Q: What does BLYP give for V3Mo5 in P4/mmm?
A: The DOS near E_F (about ±0.2 eV) is 0.610 states/eV per atom.